non-crystalline Si3N4 with NH2 and NH, rearranged, then with added HCl at an areal density of 3.4 nm⁻², recoil ejection of Cl from the surface, kick along the outward normal to the Cl atom, which has no covalent bonds to the surface and lies 1.36 Å below the highest atom, 1.16 nm² cell at 0 K, one trajectory after a recoil of 5.67 eV
functional: r2SCAN molecular dynamics
remark: a learned potential made the glass
height gained by the chlorine atom after 10.3 fs: 0.57 angstrom
height gained by the chlorine atom after 19.3 fs: 1.05 angstrom
height gained by the chlorine atom after 28.3 fs: 1.52 angstrom
height gained by the chlorine atom after 38.8 fs: 2.05 angstrom
height gained by the chlorine atom after 49.3 fs: 2.55 angstrom
height gained by the chlorine atom after 59.8 fs: 3.04 angstrom

isolated Nb adatom at the A-type step (square microfacet) of Os(0001)
functional: transition-state theory on r2SCAN+rVV10
remark: this method missed its lab check on barriers
interlayer mass-transport rate per path, hopping mechanism, downward, at 25 °C: 1e-05 s⁻¹
interlayer mass-transport rate per path, hopping mechanism, downward, at 100 °C: 0.032 s⁻¹
interlayer mass-transport rate per path, hopping mechanism, downward, at 250 °C: 330 s⁻¹
interlayer mass-transport rate per path, hopping mechanism, downward, at 400 °C: 54000 s⁻¹

hydrolysis of the Si–Ge bond in the SiGe cluster model SiF3-Ge(GeH3)3 by H2O in aqueous solution, pure water, 3 explicit water molecules added, via the associative pathway
functional: ωB97M-V/C-PCM//B3LYP-D4
remark: this method missed its lab check
relative Gibbs energy of the pre-reactive complex (25 °C, separated reactants as zero): 28.7 kJ mol⁻¹
free energy of TS1 (Si–O formation with H transfer) relative to the isolated reactants at 25 °C: 50.4 kJ mol⁻¹
free-energy difference at 25 °C (first intermediate, an adduct, minus separated reactants): 32.6 kJ mol⁻¹
relative free energy of TS2 at 25 °C (Si-Ge cleavage, separated reactants taken as zero): 88.5 kJ mol⁻¹
Gibbs free energy of the second intermediate (bond cleaved, new group on the central atom) relative to the separated reactants at 25 °C: 64.8 kJ mol⁻¹
G(product complex) − G(separated reactants) at 25 °C: -51.5 kJ mol⁻¹

gallium zinc oxide (amorphous, 1 Ga per 5 Zn), Zn atom (bonded to 4 O; to 5 O without the defect; 1.95 Å from the defect) at an O vacancy (charge 0; the missing O was bonded to 1 Ga and 3 Zn; nearest metals Ga at 1.4 Å, Zn at 1.7 Å, Zn at 2.0 Å, Zn at 2.3 Å and Zn at 3.4 Å)
functional: r²SCAN
remark: not checked against measurements; a learned potential made the glass; with the core hole its sign may differ
ΔE_B(Zn 1s, initial state) with respect to the pristine-film Zn average: 0.46 eV
initial-state Zn 1s core-level shift (CLS) from the same atom's binding energy in the pristine structure: 0.63 eV

the reaction CH3CH2CHCH2* → CH3CHCHCH2* + H* on Ir(100)
functional: optB88-vdW//rev-vdW-DF2
remark: not checked against measurements
ΔE_rxn (species adsorbed separately): -0.55 eV

amorphous Ga2O3, O atom (bonded to 3 Ga; 3.33 Å from the defect) at an O vacancy (charge +2; the missing O was bonded to 3 Ga; nearest metals Ga at 1.8 Å, Ga at 2.1 Å, Ga at 2.4 Å, Ga at 2.8 Å and Ga at 3.3 Å)
functional: LAK on r2SCAN geometries
remark: such values missed their lab check; a learned potential made the glass; the structure isn't a minimum in HSE06; includes a lasting rearrangement of the glass
C_Q(¹⁷O): 4.50 MHz

Si-site Ru substitution at the coincidence interface joining tetragonal WSi2(110) to Si-terminated 3C-SiC(111), one impurity atom per 0.71 nm², near-coincidence match of 4:9 surface cells, in-plane rotation 0.2°, misfit accommodated by straining SiC -1.7% and -2.5%
functional: PBEsol
remark: the same calculation in r2SCAN missed its lab check; an idealized interface, with no sites tried inside the SiC; includes a transfer of charge that parted faces wouldn't have
Rice-Wang change in cleavage work per impurity atom (negative when embrittling), impurity left on the SiC side of the cleaved interface: 1.51 eV

TiO2-terminated tetragonal SrTiO3(001), initially bare, with 2.5 O per nm² each replaced by 2 Br, 1.21 nm² surface cell
functional: r2SCAN+rVV10
remark: a rebuilt layer, which a real surface needn't reach
no. of broken back bonds (whole cell): 6

the reaction AlCl3F* → AlCl2F* + Cl* on Al/Ru-terminated RuAl(110)
functional: harmonic transition-state theory on RPBE//rev-vdW-DF2
log10 k_fwd (s⁻¹) at 200 °C: 8.8
log10 k_fwd (s⁻¹) at 300 °C: 9.5
log10 k_fwd (s⁻¹) at 400 °C: 10.0
log10 of the backward rate constant in site⁻¹ s⁻¹ at 300 °C and unit coverages: 6.7

boron and yttrium co-doped AlN, hexagonal BN-like polymorph with planarity enforced, 4.17% and 4.17% of cation sites respectively, zero stress, one Al44B2Y2N48 special quasirandom structure (SQS)
functional: HSE06 on r2SCAN+rVV10 geometries
remark: not checked against measurements
valence-band-edge shift from the wurtzite phase, referenced to the anions: 1.34 eV
LUMO level relative to the wurtzite phase's LUMO, aligned at the anions: -0.02 eV

Ru (P63/mmc), ordered W-for-Ru substitution (1 per 16 Ru sites), neutral Ru15W supercell, space group P-6m2, uniaxial tension along [0001], all other stress components relaxed
functional: r²SCAN
remark: not checked against measurements; earlier instabilities weren't tested; the pure host has one before its peak; too small to tell from the k-mesh's error
relative change in ideal tensile strength (ITS) compared with the undoped material: 1.8 %

homogeneous gas reaction in which NbHF4 and SiH4 swap ligands to yield NbH2F3 and SiH3F
functional: transition-state theory with Eckart tunneling on PBE0-D3(BJ)//ωB97X-D3(BJ)
remark: not checked against measurements
decadic logarithm of the reaction rate constant in cm³ per molecule per second at 100 °C in the high-pressure limit: -23.6
decadic logarithm of the reaction rate constant in cm³ per molecule per second at 200 °C in the high-pressure limit: -21.4
decadic logarithm of the reaction rate constant in cm³ per molecule per second at 300 °C in the high-pressure limit: -20.0
decadic logarithm of the reaction rate constant in cm³ per molecule per second at 400 °C in the high-pressure limit: -18.9